DFT results

| Crystal | Symmetry | Case | lab value | Functional | Remark | Result |
|---|---|---|---|---|---|---|
| gas-phase negative ion formation via e⁻ + CHF₂CF₂ → CHF₂CF⁻ + F | - | parent molecule: 1,1,2,2-tetrafluoroethyl radical | - | ωB97M-V//ωB97X-D3(BJ) | not checked against measurements | thermochemical threshold at 0 K 3.26 eV |
| amorphous InGaZnO₄ (a-InGaZnO₄) | - | O atom (bonded to 1 In, 1 Ga and 2 Zn; 2.89 Å from the defect) at interstitial H (charge +1; as a hydroxyl; nearest metals Zn at 2.2 Å, In at 2.6 Å, Ga at 2.7 Å, In at 2.8 Å and Ga at 2.9 Å) | - | r2SCAN | such values missed their lab check; a learned potential made the glass | ¹⁷O quadrupolar coupling constant C_Q 2.38 MHz; quadrupolar asymmetry parameter η_Q 0.41 |
| Si0.5Ge0.5(100)-(2×1), with one H on each dimer atom | - | etch step (*Ge)Ge(OH)3 + H2O(g) → *GeH + Ge(OH)4(g) (H2O breaking the last Ge-Ge back bond; once the site has reacted with 2 H2O), 1.22 nm² cell | - | HSE06-D3(BJ)//r²SCAN+rVV10 | not checked against measurements; one random arrangement of the alloy | binding energy of the reactant on the surface before reaction (negative if bound) -0.44 eV; ΔE_r from isolated reactants to desorbed products 0.39 eV; ΔE_rxn (separated reactants → adsorbed products, before desorption) -0.17 eV; E_des of the gaseous product 0.56 eV |
| an O dangling bond (backed by one Si) near the interface of SiO2 on the polar faces of 4H-SiC | - | 3.3 Å into the amorphous SiO2 from interface 1, the Si face, (0001), of 4H-SiC against SiO2, total charge 0, reaction: O-H → bare O + H on a nearby anion | - | r2SCAN | one path at one site in one model; not checked against measurements | forward activation energy 2.61 eV |
| wz-Al₀.₇₅Sc₀.₂₅N with a cation-site La concentration of 16.7% | - | (0001) film, biaxial strain ε = +1%, one Al₂₈Sc₁₂La₈N₄₈ quasirandom cell, no domain walls | - | LDA | not checked against measurements | e33 2.57 C m⁻²; e31 -0.70 C m⁻²; e15 -0.53 C m⁻²; e31,eff of a substrate-clamped thin film -2.35 C m⁻² |
| bare (110) face of RuAl | - | Cl atom (in Cl3OW; bonded to W) of reacted WOCl4 (split into Cl3OW (on Al and Ru) and Cl (on Al and Ru)), surface concentration Γ = 1.00 nm⁻² | - | r²SCAN on r²SCAN+rVV10 geometries | other products may be lower | ground-state Bader charge of Cl -0.53 e; Bader charge on Cl in the core-hole state, including the charge of the hole 0.04 e; increase in the adsorbate's Bader electron population with the core hole (an overestimate of the charge transfer) 0.85 |
| aqueous species WCl₆⁻ | - | six-coordinate octahedral, total spin 1/2 | - | ωB97M-V/SMD//B3LYP-D4 with no outer waters | a structure keeps a stray imaginary mode | net atomic charge of tungsten from intrinsic atomic orbitals 1.35 e; IAO charge per coordinated Cl (avg.) -0.39 e; W spin population 0.88 |
| H interstitial in amorphous In-Zn-O (In:Zn = 1:5) | - | structure 2, 150 atoms per cell, E_F = E_C, μ = ½E(H₂) | - | HSE06 (relaxed in HSE06) | a learned potential made the glass; the activation energy is too high, to judge by measurements | E_f + E_m (lowest formation energy, long-range migration barrier), q = +1 0.03 eV |
| non-crystalline In–Ga–Zn oxide with [In]:[Ga]:[Zn] = 4:2:3 | - | O atom (bonded to 1 In, 1 Ga and 1 Zn; to 3 In and 1 Zn without the defect; 2.40 Å from the defect) at interstitial H (charge -1; as a hydroxyl; nearest metals In at 2.4 Å, In at 2.5 Å, Ga at 2.9 Å, Ga at 2.9 Å and In at 3.1 Å) | - | r2SCAN | not checked against measurements; a learned potential made the glass; it may ionize in a larger cell; metals trap two of the electrons, and in HSE06 such forms are almost never as stable as charge +1; includes a lasting rearrangement of the glass; without the cell's charged background, about 0.2 eV higher per unit of positive charge; with the core hole its sign may differ | O 1s XPS binding energy shift (initial-state approximation) referenced to the mean of all O sites in the defect-free film -0.39 eV; ΔE_B(O 1s, initial state) with respect to the same site in the defect-free cell -0.32 eV |
| a single Mo adatom on one layer of pseudomorphic Rh on Ru(0001) | - | - | - | PBEsol | the same calculation in r2SCAN+rVV10 missed its lab check on metal adatoms; the added element's arrangement is assumed | adatom binding energy relative to the free atom (negative = bound) -5.494 eV |
| diamond cubic Si | Fd-3m | interstitial Tc, net spin 1 μB at charge 0 and 2 μB at charge -1 | - | r2SCAN | such values missed their lab check | ΔE_rel at q = 0, initial geometry q = -1 0.02 eV; Huang–Rhys S of the final charge state 0 after a vertical transition at the geometry of charge state -1 0.54; 1D effective phonon energy ħΩ, charge 0, 0/-1 CCD 29 meV; ΔE_rel at q = -1, initial geometry q = 0 0.02 eV; Huang–Rhys S of the final charge state -1 after a vertical transition at the geometry of charge state 0 0.53; 1D effective phonon energy ħΩ, charge -1, 0/-1 CCD 29 meV |
| zinc-blende CdS | F-43m | H on S's site, with the pure elements as reservoirs | - | HSE06 | not checked against measurements | defect formation enthalpy with the Fermi energy at midgap 2.19 eV; energetically most favorable charge state, Fermi level halfway between VBM and CBM 1 e; formation energy at the VBM for charge state +1 1.14 eV |
| solid Cu(S2CNMe2)2 | - | molecular solid crystallizing in C2/c, primitive cell containing 4 formula units | - | PBE0-D4//rev-vdW-DF2 | the same calculation in rev-vdW-DF2 missed its lab check on differences between like compounds | magnitude of the static lattice energy (vibrations neglected) 151.6 kJ/mol; Δ_subH at 298 K 146.7 kJ/mol; D4 dispersion contribution to the static sublimation energy 141.8 kJ/mol |
| 180° domain wall on (010) in polar orthorhombic (Pca21) Zr₀.₉₈₂Si₀.₀₁₈O₂ | - | tetragonal order parameter reversed, polar layers in phase, local symmetry Pbca, one randomly generated arrangement with 168 sites | - | r²SCAN+rVV10 | - | a (single domain) 5.280 Å; lattice constant b (of a single domain) 5.052 Å; c-axis lattice constant of the single-domain state 5.076 Å |
| borophosphosilicate glass with three B and two P to 14 Si (modelled as Si28B6P4O75) | - | one HF molecule, at one cell's lowest site, centred 2.08 Å from the nearest atom of the undisturbed glass, closest contact H to O 1.31 Å | - | rev-vdW-DF2 on r²SCAN+rVV10 geometries | not checked against measurements; the glass is a bond-switching model; for the intact gas, which may also react with the glass | ΔE_sol (free gas → dissolved state, negative if exothermic) -0.58 eV |
| Gd,Sc-codoped polar orthorhombic (Pca2_1) HfO₂ with Gd on 3.12% and Sc on 3.12% of the cation sites and compensating vacancies on 1.56% of the O sites | - | zero external stress, one Hf₃₀GdScO₆₃ SQS supercell, one domain, index 1 for the long axis and 3 for the polar axis, pointing along P relative to fluorite | - | LDA | not checked against measurements | e33 -1.37 C m⁻²; e31 -1.08 C m⁻²; e32 -1.23 C m⁻²; e15 -0.12 C m⁻²; e24 0.71 C m⁻² |
| C at the Σ17 (410)[001] symmetric tilt grain boundary in fcc Cu | - | 1.26 solute atoms per nm² | - | r2SCAN | this method missed its lab check | minimum segregation energy over all sites, relative to the most stable bulk Cu site (negative if bound) -1.00 eV |
| rock salt Al0.67Sc0.33N with Ga on 8.33% of the cation sites | - | stress-free, one quasi-random Al28Sc16Ga4N48 cell | - | PBEsol | - | a-axis lattice parameter 4.225 Å |
| bare Mo(110) surface | - | surface Mo atom (bonded to 10 Mo, and to Sn of the adsorbate; level with the adsorbate-free surface's top heavy atom) beside reacted SnCl4 (split into Sn (on Mo) and 4 × Cl (on Mo)), surface concentration Γ = 0.89 nm⁻² | - | PBEsol ΔSCF on r²SCAN+rVV10 geometries | its lab check passed, but had no case like this; other products may be lower | BE(Mo 3d5/2) relative to the Fermi edge with single-line experimental calibration 227.62 eV; Mo 3d5/2 relative binding energy (substrate line set to zero) -0.27 eV |
| bare β-Ga2O3(010) | - | surface Ga atom (bonded to 3 O, and to Cl of the adsorbate; 0.1 Å below the adsorbate-free surface's top heavy atom; one of 2 alike) beside the adsorbed product of the step MoO2Cl2 → MoO2Cl* + Cl*, coverage 0.73 per nm² | - | HSE06 ΔSCF on r²SCAN+rVV10 geometries | its lab check passed, but had no case like this; the surface is metastable, as it has a lower form; the product may have lower forms | Ga 2p3/2 relative binding energy (substrate line set to zero) 0.67 eV |
| non-crystalline In–Ga–Zn oxide with [In]:[Ga]:[Zn] = 3:1:2 | - | Zn atom (bonded to 5 O; to 4 O without the defect; 1.85 Å from the defect) at an O vacancy (charge +2; the missing O was bonded to 3 In and 1 Zn; nearest metals Zn at 1.9 Å, In at 1.9 Å, In at 2.6 Å, In at 2.9 Å and In at 3.0 Å) | - | HSE06 on r²SCAN geometries | such values missed their lab check; a learned potential made the glass | ⁶⁷Zn C_Q 25.0 MHz |
| amorphous In-Ga-Zn oxide (In:Ga:Zn = 1:3:6) | - | O atom (bonded to 1 Ga and 2 Zn at 1.83 to 1.94 Å), defect-free, quenched sample 1 | - | r²SCAN with semicore states | such values missed their lab check; a learned potential made the glass; the sign means little, as η is near 1 | ¹⁷O quadrupolar coupling constant C_Q -4.54 MHz |
| monoclinic ZrO₂(-111), hydroxylated (4.5 bridging OH per nm²) | - | MoO2Cl2 adsorbed on a full inhibitor layer of butanethiol (bound by BuSH + OH* → C4H9S* + H2O; 3.0 per nm²), less one molecule per cell,, 10 Pa gas pressure, 1.33 nm² cell | - | transition-state theory on ωB97M-V//r²SCAN+rVV10 | not checked against measurements; with estimated vibrations | log10 θ_eq of the intact molecule at 400 °C, neglecting reactions 0.0 |
| cubic GaP | - | copper dopant on a gallium site (CuGa) | - | DD-RSH-CAM | a further charge may be stable; this method missed its lab check | highest stable charge state 0.00 e; lowest stable charge state -2 e |
| polar Pca2₁ ZrO₂ containing Al on 6.25% of cation sites together with compensating O-site vacancies on 1.56% of O sites | - | (001) layer biaxially strained by 0%, one Zr₃₀Al₂O₆₃ quasirandom cell, no configurational averaging | - | PBEsol | not checked against measurements | a-axis lattice parameter 5.241 Å; unit-cell edge b 5.033 Å; lattice constant c 5.058 Å |
| 4H-SiC | P63mc | Cr on Si's site, on the quasi-cubic site of Si, net spin 3 μB at charge -1 and 4 μB at charge -2 | SiC (4H, P63mc): defect level below the conduction band 0.15 eV (for Cr, double acceptor, (-/2-) charge transition, hexagonal site, 51Cr implanted, DLTS), defect level below the conduction band 0.18 eV (for Cr, double acceptor, (-/2-) charge transition, quasicubic site, 51Cr implanted, DLTS) | HSE06 | - | E(-/2-) - E_VBM 3.01 eV; E_CBM - E(-/2-) 0.13 eV |
| non-crystalline In–Ga–Zn oxide with [In]:[Ga]:[Zn] = 1:1:4 | - | O atom (bonded to 1 In and 3 Zn at 1.91 to 2.17 Å), pristine, quenched model 2 | - | r²SCAN with semicore states | such values missed their lab check; a learned potential made the glass | ¹⁷O quadrupolar coupling constant C_Q -1.33 MHz |
| gas-phase ion-pair formation e⁻ + AlMe(SiMe3) → AlMe⁺ + SiMe3⁻ + e⁻ | - | - | - | B2GP-PLYP-D3(BJ)//ωB97X-D3(BJ) | not checked against measurements | thermochemical threshold at 0 K 8.33 eV |
| gas-phase DEA reaction Ti(O)H + e⁻ → TiO + H⁻ | - | - | - | PBE0-D3(BJ)//ωB97X-D3(BJ) | not checked against measurements | thermochemical threshold at 0 K 1.80 eV |
| amorphous In-Ga-O with In:Ga = 1:2 | - | O atom (bonded to 1 In and 2 Ga; 2.81 Å from the defect) at interstitial H (charge -1; as a hydroxyl; nearest metals Ga at 2.4 Å, In at 2.5 Å, In at 2.8 Å, Ga at 2.9 Å and Ga at 3.0 Å) | - | r2SCAN | such values missed their lab check; a learned potential made the glass; it may ionize in a larger cell; metals trap two of the electrons, and in HSE06 such forms are almost never as stable as charge +1 | ¹⁷O quadrupolar coupling constant C_Q 5.18 MHz; quadrupolar asymmetry parameter η_Q 0.74 |
| CO adsorbed at the bare (101) facet of anatase-phase TiO₂ | - | molecular adsorption, coverage 0.86 nm⁻² | - | RPA@PBEsol//r²SCAN+rVV10 | - | adsorption energy, defined as E(adsorbate/surface) − E(surface) − E(free adsorbate) -0.36 eV |
| β-Si₃N₄(0001) (NH₂: 6.0 nm⁻², NH: 6.0 nm⁻²) | - | band of the Si-N stretch of NH2 bonded to Si (mixed with the motion of the slab's own bonds; 2 modes per cell) at the reacting site before the step N-H* + SiMe2(NMe2)2 → N-SiMe2(NMe2)* + HNMe2, cell area 1.5 nm² | - | r²SCAN+rVV10 | such values missed their lab check in r2SCAN+rVV10 | intensity-weighted ⟨ν̃_harm⟩ 837 1/cm; harmonic frequency with H replaced by D 795 1/cm |